Calculated properties

- short-circuited TiN(111)/Hf0.5Zr0.5O2(001)/TiN(111) capacitor with a polar Pca2_1 film and N-terminated electrodes, 8 cation planes thick, ordered alloy, rock-salt TiN strained to fit the film, abrupt single-domain model, polarization counted from cubic fluorite, with 1 O added for each outermost cation at its top interface, polarized toward the top interface, at the interface that the polarization points toward: r²SCAN+rVV10 (remark: not checked against measurements; an electrode reconstructed; the film reconstructed here) surface density of contacts between the film's Hf and the electrode's Ti 8.8 per nm², d_min(Hf_film–Ti_electrode) 3.14 Å, mean separation of film Hf and electrode Ti atoms in contact across the interface 3.45 Å, surface density of contacts between the film's Zr and the electrode's Ti 8.8 per nm², d_min(Zr_film–Ti_electrode) 3.26 Å, mean separation of film Zr and electrode Ti atoms in contact across the interface 3.47 Å